Simulation summary

Within HSE06 ΔSCF, a Si atom (bonded to 3 O at 1.62 to 1.64 Å and 1 Si at 2.57 Å; 1.3 Å from the defect's centre; 1.2 Å into the amorphous SiO2 from the interface) at an O vacancy (charge 0; 0.5 Å into the amorphous SiO2 from the interface) in a stack of Si(001) with an overlayer of SiO2 (remark: atoms' shifts narrowly missed their lab check; one small model of the interface; the frozen core made Si's shifts 12% too large in test molecules; includes this model's interface dipole) is found to have a Si 2p BE shift (zero at the mean line inside defect-free Si) of 2.84 eV.